HISS gives an arsenic vacancy with Cl added, close to the interface between Al₂O₃ and As-terminated In₀.₅Ga₀.₅As(001) (top interface Al₂O₃/In₀.₅Ga₀.₅As(001) with As termination, no. 1, 1.1 Å on the In₀.₅Ga₀.₅As side) (remark: one site in one model; one charge is only metastable; the glass itself may hold the carrier; the same calculation in HSE06 missed its lab check) a (+2/+1) charge transition level above the VBM of In₀.₅Ga₀.₅As of 0.97 eV.